Computed values

Crystal  System  Functional  Remark  Result
amorphous InGaZnO4 (a-InGaZnO4)  O atom (bonded to 1 Ga and 3 Zn; to 1 Ga and 2 Zn without the defect; 2.62 Å from the defect) at an O vacancy holding one H (charge -1; as H on metal; the missing O was bonded to 2 Ga and 1 Zn; nearest metals In at 2.0 Å, In at 2.1 Å, In at 2.4 Å, Ga at 2.8 Å and Ga at 3.5 Å)  LAK on r²SCAN geometries  such values missed their lab check; a learned potential made the glass; it may ionize in a larger cell; metals trap two of the electrons, and in HSE06 such forms are almost never as stable as charge +1; the sign means little, as η is near 1  quadrupole coupling C_Q of ¹⁷O -2.42 MHz
a-InGaZnO (In:Ga:Zn = 4:1:1)  O atom (of a hydroxyl; neighbours Ga at 1.91 Å (which has 4 O), In at 2.24 Å (6 O); H at 0.969 Å; 0.97 Å from the defect) at interstitial H (charge -1; as a hydroxyl; nearest metals Ga at 2.4 Å, In at 2.6 Å, In at 2.7 Å, In at 2.8 Å and In at 3.2 Å)  HSE06 on r²SCAN geometries  such values missed their lab check; a learned potential made the glass; metals trap two of the electrons, and in HSE06 such forms are almost never as stable as charge +1; includes a lasting rearrangement of the glass; the sign means little, as η is near 1  quadrupole coupling C_Q of ¹⁷O -6.88 MHz; field-gradient asymmetry η 0.93
a-InGaZnO (In:Ga:Zn = 2:1:1)  O atom (bonded to 1 In, 2 Ga and 1 Zn; 2.55 Å from the defect) at an O vacancy holding two H (charge +2; as one H on metal and a hydroxyl; the missing O was bonded to 2 Ga and 1 Zn; nearest metals Ga at 1.8 Å, Ga at 1.9 Å, Zn at 2.1 Å, Ga at 2.5 Å and Ga at 3.7 Å)  HSE06 on r²SCAN geometries  such values missed their lab check; a learned potential made the glass; the sign means little, as η is near 1  quadrupole coupling C_Q of ¹⁷O 3.94 MHz
a-InGaZnO (In:Ga:Zn = 1:1:4)  O atom (bonded to 2 Ga and 2 Zn at 1.87 to 2.32 Å), pristine, quenched model 4  HSE06 on r²SCAN geometries  such values missed their lab check; a learned potential made the glass; the sign means little, as η is near 1  quadrupole coupling C_Q of ¹⁷O -3.72 MHz
a-InGaZnO (In:Ga:Zn = 4:2:3)  O atom (bonded to 2 In and 2 Zn at 2.01 to 2.17 Å), pristine, quenched model 5  LAK on r²SCAN geometries  such values missed their lab check; a learned potential made the glass  quadrupole coupling C_Q of ¹⁷O 3.01 MHz